First-principles data

At the HSE06 level, polar orthorhombic (Pca21) HfO2 with La on 12.5% of the cation sites and F on 6.25% of the anion sites (fully relaxed Hf28La4O60F4 supercell, one special quasi-random structure) (remark: not checked against measurements) shows a mean optical dielectric constant of 4.27.
According to PBEsol, tetragonal (P42/nmc) Hf0.5Zr0.5O2 with La on 6.25% of the cation sites and Cl on 3.12% of the anion sites (stress-free, one quasi-random Hf15Zr15La2O62Cl2 cell) (remark: not checked against measurements; the tetragonal cell is distorted, and is tetragonal only on average) has a mean optical dielectric constant of 5.32.
According to HSE06, tetragonal P42/nmc HfO2 with Mg and Mo substituting 6.25% and 6.25% of the cations, respectively (fully relaxed Hf28Mg2Mo2O64 supercell, one special quasi-random structure) (remark: not checked against measurements; the tetragonal cell is distorted, and is tetragonal only on average) has a mean optical dielectric constant of 4.46.
According to LDA, Y/Cl co-substituted tetragonal Hf0.5Zr0.5O2 of space group P42/nmc, with Y on 6.25% of cation sites and Cl on 3.12% of anion sites (fully relaxed Hf15Zr15Y2O62Cl2 supercell, one special quasi-random structure) (remark: not checked against measurements; the tetragonal cell is distorted, and is tetragonal only on average) has a mean optical dielectric constant of 5.33.
According to PBEsol, La,Si-codoped m-HfO2 (P21/c), 12.5% La and 6.25% Si per cation site, compensating V_O on 3.12% of O sites (fully relaxed Hf26La4Si2O62 supercell, one special quasi-random structure) (remark: not checked against measurements; a more distorted form of the stress-free monoclinic phase is lower) has a mean optical dielectric constant of 4.77.
According to r2SCAN+rVV10, tetragonal P42/nmc HfO2 with Sc substituting 12.5% of the cation sites and charge-compensating vacancies on 3.12% of the O sites (Hf28Sc4O62 SQS supercell, one configuration, matched to the polar phase's (001) plane at 0% biaxial strain, own lowest-energy orientation) (remark: not checked against measurements; the tetragonal cell is distorted, and is tetragonal only on average) has a mean optical dielectric constant of 4.66.
At the LDA level, polar orthorhombic (Pca21) ZrO2 with Ba on 3.12% of the cation sites and W on 3.12% of the cation sites (fully relaxed Zr30BaWO64 supercell, one special quasi-random structure) (remark: not checked against measurements) shows a mean optical dielectric constant of 5.57.
According to r2SCAN+rVV10, monoclinic (P21/c) Hf0.5Zr0.5O2 with La on 9.38% of the cation sites and V on 9.38% of the cation sites (stress-free, one quasi-random Hf13Zr13La3V3O64 cell) (remark: not checked against measurements) has a mean optical dielectric constant of 5.01.
According to r2SCAN+rVV10, tetragonal-phase Hf0.5Zr0.5O2 (P42/nmc) with substitutional carbon on 3.12% of the anion sublattice and 3.12% of oxygen sites left empty as compensating vacancies (fully relaxed Hf16Zr16C2O60 supercell, one special quasi-random structure) (remark: not checked against measurements) has a mean optical dielectric constant of 5.20.
At the r²SCAN level, polar orthorhombic (Pca21) HfO2 with Ba on 3.12% of the cation sites and Mo on 3.12% of the cation sites (fully relaxed Hf30BaMoO64 supercell, one special quasi-random structure) (remark: not checked against measurements) shows a mean optical dielectric constant of 4.83.
At the r²SCAN level, tetragonal (P42/nmc) Hf0.5Zr0.5O2 with Ti on 12.5% of the cation sites (clamped to the polar phase's (111) plane at +2% biaxial strain, in its own lowest orientation, one quasi-random Hf14Zr14Ti4O64 cell) (remark: not checked against measurements; the tetragonal cell is distorted, and is tetragonal only on average) shows a mean optical dielectric constant of 4.97.
At the r2SCAN+rVV10 level, polar orthorhombic (Pca21) ZrO2 with La on 6.25% of the cation sites, Sc on 6.25% of the cation sites and compensating vacancies on 3.12% of the O sites (stress-free, one quasi-random Zr28La2Sc2O62 cell) (remark: not checked against measurements; a more distorted form of the stress-free polar phase is lower) shows a mean optical dielectric constant of 4.94.
At the r²SCAN level, P42/nmc HfO2 with S replacing 3.12% of the anions (variable-cell relaxation to zero stress, Hf32O62S2 supercell) (remark: not checked against measurements; the tetragonal cell is distorted, and is tetragonal only on average) shows a mean optical dielectric constant of 4.87.
According to r2SCAN+rVV10, tetragonal P42/nmc Hf0.5Zr0.5O2 with Pr substituting 6.25% of the cation sites and charge-compensating vacancies on 1.56% of the O sites (fully relaxed Hf15Zr15Pr2O63 supercell, one special quasi-random structure) (remark: not checked against measurements; the tetragonal cell is distorted, and is tetragonal only on average) has a mean optical dielectric constant of 4.88.
According to LDA, tetragonal (P42/nmc) ZrO2 with Al on 12.5% of the cation sites and compensating vacancies on 3.12% of the O sites, with the dopants filling adjacent cation planes in turn, normal to the polar phase's c axis (stress-free, Zr28Al4O62 cell) (remark: not checked against measurements; the cell is held, and may deform if free) has a mean optical dielectric constant of 5.26.
According to PBEsol, the P21/c monoclinic phase of ZrO2 with Sc dopants on 12.5% of cation sites and Mo co-dopants on 6.25% (fully relaxed Zr26Sc4Mo2O64 supercell, one special quasi-random structure) (remark: not checked against measurements) has a mean optical dielectric constant of 5.56.
At the PBEsol level, tetragonal P42/nmc Hf0.5Zr0.5O2 with Mg and Ta substituting 6.25% and 12.5% of the cations, respectively (fully relaxed Hf13Zr13Ta4Mg2O64 supercell, one special quasi-random structure) (remark: not checked against measurements; the tetragonal cell is distorted, and is tetragonal only on average) shows a mean optical dielectric constant of 5.36.
According to LDA, tetragonal P42/nmc HfO2 with Tb substituting 18.8% of the cation sites and charge-compensating vacancies on 4.69% of the O sites (fully relaxed Hf26Tb6O61 supercell, one special quasi-random structure) (remark: not checked against measurements; the tetragonal cell is distorted, and is tetragonal only on average; nearer to cubic than to tetragonal) has a mean optical dielectric constant of 5.03.
At the LDA level, Y/F co-substituted tetragonal Hf0.5Zr0.5O2 of space group P42/nmc, with Y on 3.12% of cation sites and F on 1.56% of anion sites (fully relaxed Zr16Hf15YO63F supercell, one special quasi-random structure) (remark: not checked against measurements) shows a mean optical dielectric constant of 5.35.
At the HSE06 level, polar orthorhombic (Pca21) HfO2 with Y on 6.25% of the cation sites and V on 6.25% of the cation sites (fully relaxed Hf28Y2V2O64 supercell, one special quasi-random structure) (remark: not checked against measurements) shows a mean optical dielectric constant of 4.49.
According to PBEsol, tetragonal P42/nmc Hf0.5Zr0.5O2 with Al and Mo substituting 12.5% and 6.25% of the cations, respectively (fully relaxed Hf13Zr13Al4Mo2O64 supercell, one special quasi-random structure) (remark: not checked against measurements; the tetragonal cell is distorted, and is tetragonal only on average) has a mean optical dielectric constant of 5.31.
At the LDA level, tetragonal (P42/nmc) ZrO2 with Na on 6.25% of the cation sites and compensating vacancies on 4.69% of the O sites (stress-free, one quasi-random Zr30Na2O61 cell) (remark: not checked against measurements) shows a mean optical dielectric constant of 5.36.
At the LDA level, tetragonal P42/nmc HfO2 with Sr and Ta substituting 3.12% and 6.25% of the cations, respectively (fully relaxed Hf29Ta2SrO64 supercell, one special quasi-random structure) (remark: not checked against measurements; the tetragonal cell is distorted, and is tetragonal only on average) shows a mean optical dielectric constant of 5.24.
According to HSE06, Y,Ge-codoped m-HfO2 (P21/c), 12.5% Y and 6.25% Ge per cation site, compensating V_O on 3.12% of O sites (fully relaxed Hf26Y4Ge2O62 supercell, one special quasi-random structure) (remark: not checked against measurements) has a mean optical dielectric constant of 4.12.
According to r2SCAN+rVV10, polar orthorhombic (Pca21) Hf0.5Zr0.5O2 with Y on 3.12% of the cation sites and P on 3.12% of the cation sites (stress-free, one quasi-random Hf15Zr15YPO64 cell) (remark: not checked against measurements) has a mean optical dielectric constant of 4.79.
At the r²SCAN level, tetragonal P42/nmc ZrO2 with La and W substituting 12.5% and 6.25% of the cations, respectively (fully relaxed Zr26La4W2O64 supercell, one special quasi-random structure) (remark: not checked against measurements; the tetragonal cell is distorted, and is tetragonal only on average; the cell is held, and may deform if free) shows a mean optical dielectric constant of 4.99.
According to LDA, tetragonal P42/nmc HfO2 with Y and W substituting 12.5% and 6.25% of the cations, respectively (fully relaxed Hf26Y4W2O64 supercell, one special quasi-random structure) (remark: not checked against measurements; the tetragonal cell is distorted, and is tetragonal only on average) has a mean optical dielectric constant of 5.22.
At the LDA level, the P21/c monoclinic phase of HfO2 with La dopants on 9.38% of cation sites and V co-dopants on 9.38% (fully relaxed Hf26La3V3O64 supercell, one special quasi-random structure) (remark: not checked against measurements) shows a mean optical dielectric constant of 5.46.
At the r²SCAN level, the P21/c monoclinic phase of Hf0.5Zr0.5O2 with Ho dopants at 12.5% of cation sites and charge-neutralizing O vacancies at 3.12% of sites (fully relaxed Hf14Zr14Ho4O62 supercell, one special quasi-random structure) (remark: not checked against measurements) shows a mean optical dielectric constant of 4.57.
According to LDA, polar orthorhombic (Pca21) ZrO2 with Ca on 6.25% of the cation sites and Mo on 6.25% of the cation sites (fully relaxed Zr28Ca2Mo2O64 supercell, one special quasi-random structure) (remark: not checked against measurements) has a mean optical dielectric constant of 5.70.
At the HSE06 level, tetragonal-phase HfO2 (P42/nmc) with substitutional carbon on 3.12% of the anion sublattice and 3.12% of oxygen sites left empty as compensating vacancies (variable-cell relaxation to zero stress, Hf32C2O60 supercell) (remark: not checked against measurements; the tetragonal cell is distorted, and is tetragonal only on average) shows a mean optical dielectric constant of 4.66.
At the r2SCAN+rVV10 level, polar orthorhombic (Pca21) HfO2 with Ca on 6.25% of the cation sites and Ta on 12.5% of the cation sites (fully relaxed Hf26Ta4Ca2O64 supercell, one special quasi-random structure) (remark: not checked against measurements; the atoms moved further after the cell was relaxed, which leaves some stress) shows a mean optical dielectric constant of 4.79.